Crystal  Case  Method  Remark  Result
ZrO₂ (polar orthorhombic, Pca2_1) co-doped with La on 3.12% and Ga on 3.12% of cation sites, with charge-compensating vacancies on 1.56% of the O sublattice  no applied stress, one SQS realization with cell contents Zr₃₀LaGaO₆₃  r²SCAN+rVV10  -  average QTAIM atomic charge of La 2.12 e; average QTAIM atomic charge of Zr 2.68 e; average QTAIM atomic charge of Ga 1.99 e; average QTAIM atomic charge of O -1.34 e
polar orthorhombic (Pca21) HfO2 with La on 6.25% of the cation sites and Ta on 6.25% of the cation sites  stress-free, one quasi-random Hf28La2Ta2O64 cell  r²SCAN+rVV10  -  average QTAIM atomic charge of La 2.15 e; average QTAIM atomic charge of Hf 2.73 e; average QTAIM atomic charge of Ta 3.03 e; average QTAIM atomic charge of O -1.36 e
antipolar orthorhombic (Pbca) ZrO2 with La on 12.5% of the cation sites, Si on 6.25% of the cation sites and compensating vacancies on 3.12% of the O sites  stress-free, one quasi-random Zr26La4Si2O62 cell  r²SCAN+rVV10  -  average QTAIM atomic charge of La 2.16 e; average QTAIM atomic charge of Zr 2.67 e; average QTAIM atomic charge of Si 3.30 e; average QTAIM atomic charge of O -1.37 e
t-ZrO₂:La (P42/nmc) with 6.25% La on the cation sublattice and 1.56% charge-compensating V_O on the O sublattice  film constrained in plane to the (111) net of the polar phase, biaxially strained by +3%, own lowest-energy orientation, alloy modeled by one Zr₃₀La₂O₆₃ SQS  r²SCAN+rVV10  the tetragonal cell is distorted, and is tetragonal only on average  average QTAIM atomic charge of La 2.16 e; average QTAIM atomic charge of Zr 2.68 e; average QTAIM atomic charge of O -1.35 e